First-principles data

We ran TASK on Zn_i at the a-SiO2/a-InGaZnO4 interface (model no. 2) (0.0 Å into the amorphous InGaZnO4 from interface 1, bonded to 4 O at charge +2) (remark: one site in one model; shallow levels aren't counted; includes a wider rearrangement of the stack; the defect moves or rebonds away from this site) and found that its charge state stable throughout the band gap of amorphous InGaZnO4 is 2 e. When Hf on Ga's site near the interface of amorphous HfO2 on amorphous InGaZnO4 (6.1 Å into the amorphous InGaZnO4 from interface 1, at a site bonded to 4 O) is calculated with TASK (remark: one site in one model; shallow levels aren't counted), the charge state stable throughout the band gap of amorphous InGaZnO4 is 1 e. When Na interstitial near the amorphous Al2O3/amorphous InGaZnO4 interface (1.6 Å into the amorphous InGaZnO4 from interface 1, bonded to 4 O at charge +1) is calculated with TASK (remark: one site in one model; shallow levels aren't counted), the charge state stable throughout the band gap of amorphous InGaZnO4 is 1 e.